3C-silicon carbide in F-43m, cubic, Ag_Si, 3C polytype, charge +1, spin 1, about C3v symmetry, nucleus: Si with 4 C at 1.88 to 1.89 Å, 1.88 Å from the atom with the most spin, mean of 3 alike by DD-PBE0 on HSE06 geometries (remark: the isotropic part lacks core polarization) → A_iso(²⁹Si) 8.82 MHz, anisotropic ²⁹Si hyperfine constant b (A∥ = a + 2b) 0.13 MHz
beta-silicon nitride in P6_3/m, hexagonal, Ag_Si, charge -1, spin 1, about Cs symmetry, nucleus: Si with 4 N at 1.67 to 1.74 Å, 3.2 Å from the atom with the most spin by DD-PBE0 on HSE06 geometries (remark: the isotropic part lacks core polarization) → A_iso(²⁹Si) 5.68 MHz, anisotropic ²⁹Si hyperfine constant b (A∥ = a + 2b) -0.99 MHz
diamond cubic Si in Fd-3m, interstitial Rh, charge +1, spin 1, about Td symmetry, nucleus: Si with 4 Si at 2.35 to 2.36 Å, 4.54 Å from the atom with the most spin, mean of 12 alike by DD-PBE0 on HSE06 geometries (remark: the isotropic part lacks core polarization) → A_iso(²⁹Si) -5.99 MHz, anisotropic ²⁹Si hyperfine constant b (A∥ = a + 2b) -1.51 MHz
zinc-blende SiGe in F-43m, cubic, Cr_Si, an ordered alloy, charge -1, spin 3/2, about C3v symmetry, nucleus: Si with 4 Ge at 2.40 Å, 7.85 Å from the atom with the most spin, mean of 6 alike by r²SCAN on HSE06 geometries (remark: may be spin-contaminated; the isotropic part lacks core polarization) → A_iso(²⁹Si) 1.84 MHz, anisotropic ²⁹Si hyperfine constant b (A∥ = a + 2b) 0.33 MHz